{"formula": "one Ag atom on substrate-free monolayer 1H-MoS2 with one vacant Mo site", "xc": "r2SCAN+rVV10", "remark": "this method missed its lab check", "Eb at the lowest-energy site, relative to the free atom (positive = bound) [eV]": 3.72, "saddle-point energy for permeation relative to the free atom [eV]": -3.69, "energy at the most stable site relative to bulk Ag [eV]": -0.56, "energy of the penetration transition state referenced to bulk Ag [eV]": -0.53, "energy at the most stable site relative to an adatom on the pristine sheet [eV]": -2.86, "relative energy of the pass-through transition state (zero: adatom on pristine sheet) [eV]": -2.82}
{"formula": "gaseous Ge(SH)3", "case": "name: tris(sulfanyl)germanium", "xc": "ωB97M-V without VV10//ωB97X-D3(BJ)", "μ [D]": 1.68}
{"formula": "elementary step BBB* + * → B2* + B* on C54-TiSi2(111) with Si termination", "xc": "rev-vdW-DF2", "remark": "this method missed its lab check; the surface itself rearranges; only an estimate, as no saddle converged", "activation barrier relative to the adsorbed reactant [eV]": 0.66}
{"formula": "wurtzite GaN", "case": "Ca_i migration, path: the lowest for long-range travel within one plane, charge +2", "xc": "DFT (PBEsol)", "remark": "not checked against measurements", "lowest principal value of the elastic dipole difference, saddle point minus orientation-averaged ground state (positive = expansive) [eV]": -6.1, "intermediate principal value of the saddle-point elastic dipole tensor relative to the orientation-averaged ground state (positive = expansive) [eV]": -5.9, "largest principal value of the saddle-point elastic dipole tensor relative to the orientationally averaged ground-state dipole tensor (positive for lattice expansion) [eV]": 18.9}
{"formula": "H-capped Si(100)-(2×1) dimer surface, one H per dimer atom, after I substitution of 6.8 H per square nanometre", "case": "1.18 nm² supercell", "xc": "r2SCAN+rVV10", "remark": "this method missed its lab check on level shifts", "E_HOMO of the slab's top half (vs. vacuum level) [eV]": -5.51, "lowest unoccupied state in the upper half of the slab, referenced to the vacuum level [eV]": -4.34}
{"formula": "bare amorphous InGaZnO4", "case": "C atom (in C2H5; bonded to 2 H and C, and to Ga of the surface) of reacted GaEt3 (split into C4H10Ga (on O) and C2H5 (on Ga)), coverage 0.86 per nm²", "xc": "r2SCAN ΔSCF on r2SCAN+rVV10 geometries", "remark": "its lab check passed, but had no case like this; one small patch, and a learned potential made the glass; other products may be lower", "BE(C 1s) relative to E_vac of the surface prior to adsorption (single-line experimental calibration) [eV]": 289.42}
{"formula": "Nb single atom on pristine 1T-phase SnS2 monolayer, free-standing", "xc": "HSE06+rVV10 on r2SCAN+rVV10 geometries", "remark": "not checked against measurements; may not be converged; assumes that the spin changes freely", "through-plane migration barrier across the sheet from the deepest site [eV]": 3.73}
{"formula": "inward diffusion of F at the Si-terminated CoSi2(111) surface", "case": "the most weakly bound atom of an adsorbed layer of 4.0 F atoms/nm² (2 per cell), with the others left on the surface, from its most stable site on the surface to that up to 2.58 Å deep", "xc": "BEEF-vdW on rescaled rev-vdW-DF2 geometries", "remark": "not checked against measurements; the thin clean slab is slightly more stable with its upper planes slid", "Ea (overall, without ZPE) [eV]": 4.52}